Compound; Symmetry; System; Functional; Result
α-Be3N2; -; Li-on-Be substitution (LiBe); the study of a defect (r²SCAN, against HSE06's band edges, with one trapped carrier's self-interaction removed); defect formation energy (DFE) with EF at the center of the band gap, under defect-favoring growth conditions 0.66 eV
SrGeOSe2; No. 19; As-on-Se substitution (AsSe); the study of a defect (r²SCAN+rVV10, against HSE06's band edges, with one trapped carrier's self-interaction removed); defect formation energy (DFE) with EF at the center of the band gap, under defect-favoring growth conditions 1.48 eV
AgLiSiS3; No. 20; P-on-S substitution (PS); the study of a defect (r²SCAN+rVV10, against HSE06's band edges, with one trapped carrier's self-interaction removed); "defect formation energy (DFE) with EF at the center of the band gap, under defect-favoring growth conditions 1.00 eV; acceptor PL peak energy 2.02 eV"
Al2PI3; No. 122; Te-on-I substitution (TeI); the study of a defect (r²SCAN, against HSE06's band edges); defect formation energy (DFE) with EF at the center of the band gap, under defect-favoring growth conditions 0.61 eV
Sn2Hf3O8; No. 7; N-on-O substitution (NO); the study of a defect (r²SCAN+rVV10, against HSE06's band edges); defect formation energy (DFE) with EF at the center of the band gap, under defect-favoring growth conditions 2.02 eV
GeWSiN4; No. 160; C-on-N substitution (CN); the study of a defect (r²SCAN+rVV10, against HSE06's band edges); defect formation energy (DFE) with EF at the center of the band gap, under defect-favoring growth conditions 1.54 eV
Pt2Y2O7; No. 227; Ca-on-Y substitution (CaY); the study of a defect (r²SCAN+rVV10, against HSE06's band edges, with one trapped carrier's self-interaction removed); defect formation energy (DFE) with EF at the center of the band gap, under defect-favoring growth conditions -0.05 eV
beta-AlGaO3; -; vanadium-on-Al substitution; the study of a defect (r²SCAN, against HSE06's band edges); defect formation energy (DFE) with EF at the center of the band gap, under defect-favoring growth conditions 0.28 eV